## Ga/Nb co-doped orthorhombic Pbcn Hf0.5Zr0.5O2 with 12.5% Ga and 12.5% Nb on the cation sites, cell and ions relaxed to zero stress, single Hf12Zr12Ga4Nb4O64 SQS cell
r2SCAN+rVV10 results
effective coordination number of Nb: 5.5
mean bond length of Nb: 1.976 Å
effective coordination number of O: 2.8
mean bond length of O: 2.054 Å